{"compound": "tetragonal CaLaSe2(001) surface", "space_group": "I4_1/amd, tetragonal", "system": "11.9 Å thick", "method": "HSE", "remark": "doubtful: the k-mesh, or the interpolation on it, may be too coarse", "density of states within about 0.2 eV of the Fermi level [states/eV per atom]": 0.266}
{"compound": "tetragonal CuAl8", "space_group": "I4/mmm, tetragonal", "method": "DFT-LDA", "density of states within about 0.2 eV of the Fermi level [states/eV per atom]": 0.323}
{"compound": "tetragonal Zr4VCN4(110) surface", "space_group": "I4mm, tetragonal", "system": "9.0 Å thick", "method": "GGA-PBEsol", "density of states within about 0.2 eV of the Fermi level [states/eV per atom]": 0.391, "largest spin moment on one atom [μB]": 0.595}
{"compound": "tetragonal Ca4La2As3O2(101) surface", "space_group": "I4/mmm, tetragonal", "system": "8.9 Å thick", "method": "HSE", "density of states within about 0.2 eV of the Fermi level [states/eV per atom]": 0.421}
{"compound": "tetragonal Nb5SiAs2(100) surface", "space_group": "I4/mcm, tetragonal", "system": "10.0 Å thick", "method": "r²SCAN", "density of states within about 0.2 eV of the Fermi level [states/eV per atom]": 0.596}
{"compound": "tetragonal Ti8In", "space_group": "I4/mmm, tetragonal", "method": "HISS", "density of states within about 0.2 eV of the Fermi level [states/eV per atom]": 0.501}
{"compound": "orthorhombic Ta2NbP", "space_group": "Cmcm, orthorhombic", "method": "HSE", "density of states within about 0.2 eV of the Fermi level [states/eV per atom]": 0.345}
{"compound": "orthorhombic VSnS4(110) surface", "space_group": "Imma, orthorhombic", "system": "7.4 Å thick", "method": "HSE", "density of states within about 0.2 eV of the Fermi level [states/eV per atom]": 0.143, "largest spin moment on one atom [μB]": 1.702}
{"compound": "tetragonal HfZrMoZn(110) surface", "space_group": "P4mm, tetragonal", "system": "11.9 Å thick", "method": "r²SCAN", "density of states within about 0.2 eV of the Fermi level [states/eV per atom]": 0.965}
{"compound": "rhombohedral CoAuSn4(11-20) surface", "space_group": "R-3m, rhombohedral", "system": "13.4 Å thick", "method": "r²SCAN", "density of states within about 0.2 eV of the Fermi level [states/eV per atom]": 0.436}
{"compound": "rhombohedral MgVN2(11-20) surface", "space_group": "R-3m, rhombohedral", "system": "8.7 Å thick", "method": "r²SCAN", "density of states within about 0.2 eV of the Fermi level [states/eV per atom]": 0.233, "spin polarisation near the Fermi level [%]": 84.73, "largest spin moment on one atom [μB]": 0.925}
{"compound": "orthorhombic FePtCu", "space_group": "Imm2, orthorhombic", "method": "TASK", "density of states within about 0.2 eV of the Fermi level [states/eV per atom]": 0.444, "mean Fermi velocity [10⁵ m/s]": 5.672, "spin polarisation near the Fermi level [%]": -45.30, "largest spin moment on one atom [μB]": 3.344}
{"compound": "trigonal Cu2SnP2(11-20) surface", "space_group": "P-3m1, trigonal", "system": "3.8 Å thick", "method": "optPBE-vdW", "density of states within about 0.2 eV of the Fermi level [states/eV per atom]": 0.601}
{"compound": "LaMnTiGe2", "space_group": "I-4m2", "method": "GGA-PBEsol", "density of states within about 0.2 eV of the Fermi level [states/eV per atom]": 0.598, "spin polarisation near the Fermi level [%]": -43.29, "largest spin moment on one atom [μB]": 2.238}
{"compound": "Pd2Ga2Al", "system": "(10-10)-oriented film, thickness t ≈ 11 Å (ordered-cell indices), Tl substitution at the outermost Ga sites", "method": "TM", "density of states within about 0.2 eV of the Fermi level [states/eV per atom]": 0.418}
{"compound": "monoclinic Ni3Si4", "space_group": "C2/m, monoclinic", "method": "HISS", "density of states within about 0.2 eV of the Fermi level [states/eV per atom]": 0.240}
{"compound": "tetragonal Ti2Al3(100) surface", "space_group": "I4/mmm, tetragonal", "system": "8.3 Å thick", "method": "GGA-PBEsol", "density of states within about 0.2 eV of the Fermi level [states/eV per atom]": 0.824}
{"compound": "monoclinic MnCoPt2Ni2(001) surface", "space_group": "P2/m, monoclinic", "system": "6.3 Å thick", "method": "DFT-LDA", "density of states within about 0.2 eV of the Fermi level [states/eV per atom]": 1.184, "spin polarisation near the Fermi level [%]": -11.89, "largest spin moment on one atom [μB]": 3.300}
{"compound": "rhombohedral Mg2Pd3Sn2", "space_group": "R3m, rhombohedral", "method": "HSE", "density of states within about 0.2 eV of the Fermi level [states/eV per atom]": 0.322}
{"compound": "Ti5WCo4", "space_group": "P4/mmm", "system": "(110) surface, 6.4 Å film", "method": "HSE", "density of states within about 0.2 eV of the Fermi level [states/eV per atom]": 0.564}
{"compound": "orthorhombic Sc3Rh(001) surface", "space_group": "Pnma, orthorhombic", "system": "9.0 Å thick", "method": "GGA-PBEsol", "density of states within about 0.2 eV of the Fermi level [states/eV per atom]": 1.129}
{"compound": "V2MoSi", "space_group": "Ama2", "system": "(110) surface, 9.6 Å film", "method": "r2SCAN+D3(BJ)", "density of states within about 0.2 eV of the Fermi level [states/eV per atom]": 0.870}
{"compound": "orthorhombic Mg2YNi(010) surface", "space_group": "Cmcm, orthorhombic", "system": "9.9 Å thick", "method": "r²SCAN", "density of states within about 0.2 eV of the Fermi level [states/eV per atom]": 0.594}
{"compound": "orthorhombic YbPdZn(001) surface", "space_group": "Pnma, orthorhombic", "system": "15.6 Å thick", "method": "N12", "density of states within about 0.2 eV of the Fermi level [states/eV per atom]": 0.412}